formula, space group, functional, electron band mass [m_e]
K2MnH6, Fm-3m, HSE, 0.67
nickel dioxide (NiO2), P63mc, optPBE-vdW, 0.83